K₂LiGaSb₂ (Ibam, no. 72) / r²SCAN+rVV10 shifted to the HSE06 gap / computed excess of the optical onset over the energy gap 0.61 eV / photon energy hν at the 10 per micron onset of direct absorption 2.17 eV / 589 nm absorption coefficient due to k-conserving transitions 8.5 per μm / photovoltaic efficiency limit of a 0.5 μm film from direct optical transitions 16.4 %
Sr2Au3Zn (Fmmm) / r2SCAN / Vzz(Zn) 8.62 ×10²¹ V/m² / zinc electric field gradient (EFG) asymmetry parameter 0.00 / size of the Zn NMR quadrupolar coupling CQ 25.4 MHz / highest nuclear quadrupole resonance frequency of zinc 7.63 MHz